Calculated properties

According to HSE06 hybrid DFT, a Fe interstitial in sapphire (Al2O3) (charge +1, spin 3/2, about Ci symmetry, nucleus: Al with 6 O at 1.84 to 1.98 Å, 3.68 Å from the atom with the most spin, mean of 2 alike) has an e²qQ/h of ²⁷Al of -2.44 MHz, a quadrupole asymmetry parameter of 0.88, a local spin population from Voronoi analysis of 0.003 electrons, an atomic s spin population ρs (PAW sphere) of 0.001 electrons and a Np↑ − Np↓ in the atom's PAW sphere of 0.001 electrons.

According to r2SCAN on HSE06 geometries, B at the Al position paired with an Al monovacancy in 2H-AlN (charge -2, spin 1/2, about C1 symmetry, nucleus: Al with 4 N at 1.88 to 1.94 Å, 1.94 Å from the atom with the most spin) has an e²qQ/h of ²⁷Al of 5.08 MHz and a local spin population from Voronoi analysis of -0.002 electrons.